First-principles data

In the lab, unstrained SiC (4H, P63mc) shows an electron mass of 0.36 m_e (conductivity). 4H-SiC (P63mc) (-0.5% biaxial strain in the (10-10) plane) was studied in DFT (PBE) (remark: doubtful), where its electron effective mass m* equals 0.36 m₀.
InGaAl2N4 (Pm) (+1% biaxial strain in the (001) plane) was studied in WC, where its electron effective mass m* equals 0.20 m₀.
Within r2SCAN+D3(BJ), SnZnO2 (P4mm) is found to have an electron effective mass m* of 0.51 m₀.
A freestanding sheet of germanium(II) oxide was studied in rev-vdW-DF2 (remark: doubtful: it relaxed to a cell whose proportions differ from the given one's by over 8%), where its electron effective mass m* equals 0.66 m₀.
Within DFT (PBE), ordered Li3OCl0.5Br0.5 (P4/mmm) (remark: doubtful) is found to have an electron effective mass m* of 0.44 m₀.
Within r2SCAN+rVV10, alpha-LiFeO2-type lithium indate (biaxial ε_∥ = -1.5%, (001) plane) is found to have an electron effective mass m* of 0.30 m₀.
magnesium dichloride (P4_2/mnm) (biaxial ε_∥ = +1%, (001) plane) was studied in PBEsol+D3, where its electron effective mass m* equals 0.37 m₀.
LuGe2TaO6 (Fm-3m) was studied in DFT (r2SCAN), where its electron effective mass m* equals 0.29 m₀.
Within mBJ, PbHgS2 (P3m1) (at the lattice parameters of PbCdS2) is found to have an electron effective mass m* of 0.31 m₀.
Within r2SCAN+rVV10, ZrSn4S8Se2 (P3m1) (biaxial ε_∥ = +1%, (0001) plane) is found to have an electron effective mass m* of 0.59 m₀.
Within DFT (PBEsol), ordered Hg0.25Cd0.75S0.75Se0.25 (P3m1) is found to have an electron effective mass m* of 0.05 m₀.
Within DFT (PBEsol), YScAlN3 (Imm2) (-1.2% strain applied along the [001] axis) (remark: doubtful) is found to have an electron effective mass m* of 0.28 m₀.
CsLuTi2O6 (Amm2) (at 4.5 GPa) was studied in DFT (PBEsol), where its electron effective mass m* equals 1.55 m₀.
K2MgF2Cl2 (I4/mmm) was studied in rVV10, where its electron effective mass m* equals 0.51 m₀.
Within DFT (r2SCAN), Mg2LaTaO6 (C2/m) is found to have an electron effective mass m* of 0.59 m₀.
RbKCa2F6 (Fm-3m) was studied in DFT (PBE), where its electron effective mass m* equals 0.54 m₀.
Within AM05, CdHgZnS3 (Imm2) is found to have an electron effective mass m* of 0.10 m₀.
Within DFT (r2SCAN), MgCd4ZnS6 (P3m1) (biaxially strained by +2.4% in the (10-10) plane, cell otherwise fixed) is found to have an electron effective mass m* of 0.18 m₀.
Within DFT (PBEsol), InScO3 (R3c) (at 5 GPa) is found to have an electron effective mass m* of 0.40 m₀.
Within DFT (r2SCAN), Ga2MoO6 (P42/mnm) is found to have an electron effective mass m* of 0.69 m₀.
Within optB88-vdW, a sheet of WMoO4 is found to have an electron effective mass m* of 0.43 m₀.
HgZnS2 (P3m1) (at 3 GPa) was studied in DFT (LDA), where its electron effective mass m* equals 0.07 m₀.
ordered Mg0.5Cd0.25Zn0.25O (Pm) (sheared by +1.12% between the [001] and [010] axes) was studied in AM05, where its electron effective mass m* equals 0.22 m₀.
Within DFT (r2SCAN), monoclinic caustic soda is found to have an electron effective mass m* of 0.51 m₀.